According to PET-MAD (a learned potential), oxygen adsorbed on a single atomic layer of platinum on ruthenium (0001) after a dose of 1000 langmuir of O₂ at 250 kelvin has an adsorption energy of the last O atoms added of -0.785 eV and an average O adsorption energy of -1.13 eV.
According to PET-MAD (a learned potential), O on Zr(0001) exposed to 1 L O₂ at 400 K has an adsorption energy of the last O atoms added of -7.05 eV and an average O adsorption energy of -7.14 eV.
According to PET-MAD (a learned potential), O on Re(0001) exposed to 3 L O₂ at 350 K has an adsorption energy of the last O atoms added of -4.19 eV and an average O adsorption energy of -4.67 eV.
According to BEEF-vdW (VASP), oxygen on W(110), after 2 L of O2 at 450 K has an adsorption energy of the last O atoms added of -3.92 eV and an average O adsorption energy of -3.96 eV.
According to r2SCAN (VASP), oxygen on a monolayer of Pt on Ir(111), after 300 L of O2 at 250 K has an adsorption energy of the last O atoms added of -0.727 eV and an average O adsorption energy of -0.66 eV.
According to PET-MAD (a learned potential), O on Ru(0001) exposed to 10 L O₂ at 300 K has an adsorption energy of the last O atoms added of -2.48 eV and an average O adsorption energy of -3.19 eV.
At the the mean of r2SCAN and BEEF-vdW level, O on Rh(111) exposed to 1.5 L O₂ at 200 K shows an adsorption energy of the last O atoms added of -1.83 eV and an average O adsorption energy of -1.87 eV.